* Sr3ZrTi2O9 (P4/mmm), +0.8% biaxial strain in the (001) plane: PBE E(ε) − E(0) 1.707 meV atom⁻¹, average in-plane stress (σxx + σyy)/2 (tensile > 0) 2.693 GPa
* Co2AlBi (P21), +1% uniaxial strain along [010], other dimensions held: PBE E(ε) − E(0) 0.872 meV atom⁻¹, σ_uniaxial (tensile > 0) 1.862 GPa
* orthorhombic C1 N3 Ti4 (#65), +1.6% biaxial strain in (010), no Poisson relaxation: GFN1-xTB (tight binding) E(ε) − E(0) 9.277 meV atom⁻¹, average in-plane stress (σxx + σyy)/2 (tensile > 0) 8.129 GPa
* tetragonal Ba2 O1 Pb1 Sr1 (#123), +1.2% biaxial strain parallel to (001): PET-MAD-S 1.6 (machine-learned potential) E(ε) − E(0) 2.012 meV atom⁻¹, average in-plane stress (σxx + σyy)/2 (tensile > 0) 0.862 GPa
* trigonal Ga1 In5 N6 (#156), -1.2% uniaxial deformation along [0001]: SevenNet-0 (machine-learned potential) E(ε) − E(0) 1.144 meV atom⁻¹, σ_uniaxial (tensile > 0) -1.960 GPa
* orthorhombic Nb1 Ti5 (#25), -3% biaxial strain in (001), no Poisson relaxation: PBEsol (remark: doubtful) E(ε) − E(0) 34.34 meV atom⁻¹
* Ge1 Se1, 2D sheet, uniaxial Δa/a0 = +2.25%, with a the shortest lattice vector: PBE E(ε) − E(0) 2.054 meV atom⁻¹, uniaxial stress as force per unit width (positive for tension) 0.734 N/m
* rutile-type FeF2, strained +2.25% in shear between [110] and [001]: MACE-MPA-0 (machine-learned potential) E(ε) − E(0) 0.568 meV atom⁻¹, shear stress 0.627 GPa
* cubic As3 In4 P1 (#215), +2.4% biaxial strain parallel to (001): PBE E(ε) − E(0) 6.634 meV atom⁻¹, average in-plane stress (σxx + σyy)/2 (tensile > 0) 1.563 GPa
* Si2GeSn (P3m1), -2.25% uniaxial strain along [1-100]: PET-OMAD-S (machine-learned potential) E(ε) − E(0) 3.253 meV atom⁻¹, σ_uniaxial (tensile > 0) -1.952 GPa
* tetragonal Co1 Ni2 Si6 (#139), strained +2.25% in shear between [001] and [100]: PET-OMAD-S (machine-learned potential) E(ε) − E(0) 1.736 meV atom⁻¹, shear stress 1.949 GPa
* trigonal Mo1 S1 Se1 (#164), -0.5% uniaxial deformation along [11-20]: rev-vdW-DF2 E(ε) − E(0) 0.322 meV atom⁻¹, σ_uniaxial (tensile > 0) -0.954 GPa
* Ta2NbGe6 (C222), +3% biaxial strain in the (010) plane: PET-OMat-S (machine-learned potential) E(ε) − E(0) 28.28 meV atom⁻¹, average in-plane stress (σxx + σyy)/2 (tensile > 0) 8.791 GPa
* 4H-SiC (P63mc), +4.5% biaxial strain in the (0001) plane, other dimensions held: Vashishta (force field) E(ε) − E(0) 59.09 meV atom⁻¹, average in-plane stress (σxx + σyy)/2 (tensile > 0) 18.31 GPa
* tetragonal As2 K1 Mg2 Na1 (#99), +1.5% biaxial strain parallel to (100): PET-OMAD-S (machine-learned potential) E(ε) − E(0) 2.384 meV atom⁻¹, average in-plane stress (σxx + σyy)/2 (tensile > 0) 0.970 GPa
* Y2Sc2InN5 (I4/mmm), +1% biaxial strain in the (001) plane: PBE E(ε) − E(0) 2.631 meV atom⁻¹, average in-plane stress (σxx + σyy)/2 (tensile > 0) 3.260 GPa
* CoNiSi4 (C2/m), -4.5% biaxial strain in the (010) plane, other dimensions held: PBE (remark: doubtful) E(ε) − E(0) 74.98 meV atom⁻¹
* hexagonal Ge1 Pd6 Si2 (#174), +3% biaxial strain in (0001), no Poisson relaxation: PBEsol E(ε) − E(0) 30.67 meV atom⁻¹, average in-plane stress (σxx + σyy)/2 (tensile > 0) 10.30 GPa
* rhombohedral C1 Hf3 N3 Zr1 (#160), +1% uniaxial deformation along [0001]: PET-OMat-S (machine-learned potential) E(ε) − E(0) 1.154 meV atom⁻¹, σ_uniaxial (tensile > 0) 3.098 GPa
* orthorhombic O5 Ta2 (#59), +2% biaxial strain parallel to (100): PBEsol E(ε) − E(0) 11.85 meV atom⁻¹, average in-plane stress (σxx + σyy)/2 (tensile > 0) 6.734 GPa
* vacancy-ordered double perovskite Rb2SnCl6 (#225), -1.5% uniaxial deformation along [110]: r2SCAN E(ε) − E(0) 0.466 meV atom⁻¹, σ_uniaxial (tensile > 0) -0.352 GPa
* orthorhombic Ba1 Hf1 O6 Sn1 Sr1 (#47), +1.6% uniaxial deformation along [010]: PET-OMAD-S (machine-learned potential) E(ε) − E(0) 2.509 meV atom⁻¹, σ_uniaxial (tensile > 0) 3.617 GPa
* Pb2TiSnO6 (Pmm2), +1.5% biaxial strain in the (100) plane: MACE-MPA-0 (machine-learned potential) E(ε) − E(0) 3.023 meV atom⁻¹, average in-plane stress (σxx + σyy)/2 (tensile > 0) 2.242 GPa
* rhombohedral Al1 O3 Sc1 (#161), +2.4% uniaxial deformation along [11-20]: MACE-MPA-0 (machine-learned potential) E(ε) − E(0) 5.064 meV atom⁻¹, σ_uniaxial (tensile > 0) 6.800 GPa
* Ni-diopside (CaNiSi2O6), -2% uniaxial deformation along [001]: rigid-ion Morse (force field) E(ε) − E(0) 2.378 meV atom⁻¹, σ_uniaxial (tensile > 0) -3.386 GPa
* trigonal Bi2 Te1 (#164), +1.5% biaxial strain parallel to (0001): PBE+D3 E(ε) − E(0) 1.528 meV atom⁻¹, average in-plane stress (σxx + σyy)/2 (tensile > 0) 0.547 GPa
* TiTa6 (R-3), +1.5% biaxial strain in the (0001) plane: EAM (force field) E(ε) − E(0) 7.421 meV atom⁻¹, average in-plane stress (σxx + σyy)/2 (tensile > 0) 4.339 GPa
* monoclinic As1 Bi1 In3 P1 (#6), +1.6% biaxial strain in (001), no Poisson relaxation: SevenNet-0 (machine-learned potential) E(ε) − E(0) 4.192 meV atom⁻¹, average in-plane stress (σxx + σyy)/2 (tensile > 0) 1.287 GPa
* tetragonal C1 P4 Zr4 (#139), +0.75% biaxial strain parallel to (001): SevenNet-0 (machine-learned potential) E(ε) − E(0) 0.423 meV atom⁻¹, average in-plane stress (σxx + σyy)/2 (tensile > 0) 0.096 GPa
* orthorhombic S1 Se1 Zn2 (#31), -0.8% biaxial strain parallel to (010): PBE+D3(BJ) E(ε) − E(0) 1.060 meV atom⁻¹, average in-plane stress (σxx + σyy)/2 (tensile > 0) -0.981 GPa
* orthorhombic Ge1 O5 W1 (#51), +1% uniaxial deformation along [100]: LDA E(ε) − E(0) 0.993 meV atom⁻¹, σ_uniaxial (tensile > 0) 2.971 GPa
* orthorhombic Cs1 I5 Pb1 Sn1 (#69), -0.5% uniaxial deformation along [010]: revPBE+D3(BJ) E(ε) − E(0) 0.108 meV atom⁻¹, σ_uniaxial (tensile > 0) -0.174 GPa